DFT results

Crystal  Case  Theory  Remark  Highest filled level relative to the vacuum (on the atom's side) [eV]  Lowest empty level relative to the vacuum (on the atom's side) [eV]
1T-HfS₂ monolayer, free-standing, with adjacent upper-face and lower-face S vacancies at minimum separation and one Nb atom  adatom binding site, substrate supercell of 46 atoms  r2SCAN+rVV10  the spin state depends on the k-mesh  -4.78  -4.63